Y2Co2Zn3 (space group C2/m) was studied in r²SCAN, where its density of states at the Fermi energy equals 0.48 per eV per atom.